When Fe6Co6PtNi [P4mm] (+1.5% uniaxial strain along [100]) is calculated with MACE-MPA-0 (machine-learned potential), the volume is 12.0 Å³/atom.
When In2PSb [R3m] (at 2 GPa) is calculated with DFT (PBE), the calculated band gap is 0.00 eV.
We ran DFT (PBEsol) on SnGe2Se3 [No. 123] and found that its formation energy is -0.28 eV/atom.
When ordered In0.5Ga0.5P [No. 156] (-4.5% biaxial strain in the (0001) plane) is calculated with GFN1-xTB (tight binding), the energy relative to the unstrained cell is 45.68 meV/atom and the mean in-plane stress, positive in tension is -7.118 GPa.
When CoCuGeSi [No. 26] (+1.2% uniaxial strain along [010]) is calculated with DFT (PBEsol), the lattice constant a is 3.392 Å, the lattice constant b is 5.799 Å, the lattice constant c is 5.280 Å, the density is 7.136 g/cm³, the mean distance to the nearest neighbour is 2.309 Å and the shortest distance from Ge to its first shell of neighbours is 2.336 Å.
We ran DFT (r2SCAN) on Sc2InN3 [I4/mmm] (remark: doubtful: it includes the strain energy of another functional's geometry) and found that its formation energy is -1.42 eV/atom.
We ran DFT (r2SCAN) on Au3Cd [No. 221] and found that its density of states within about 0.2 eV of the Fermi level is 0.298 states/eV per atom.
When ordered W0.25Mo0.75 [No. 65] (-1.5% uniaxial strain along [010]) is calculated with DFT (PBEsol), the density of states within about 0.2 eV of the Fermi level is 0.605 states/eV per atom, the mean Fermi velocity is 7.234 10⁵ m/s and the uniaxial stress, positive in tension is -4.649 GPa.
When Ge2BiSb3Se8 [No. 6] is calculated with DFT-LDA (remark: doubtful: it includes the strain energy of another functional's geometry), the formation energy is -0.07 eV/atom.
We ran DFT (PBEsol) on YSc2N3 [No. 164] (-1% biaxial strain in the (10-10) plane) and found that its volume is 12.0 Å³/atom.
When CuInSTe [No. 24] is calculated with DFT (PBE), the longest distance from Te to its first shell of neighbours is 2.803 Å.
When In2GaAs3 [No. 186] (+0.5% biaxial strain in the (0001) plane) is calculated with DFT-LDA, the volume is 26.0 Å³/atom.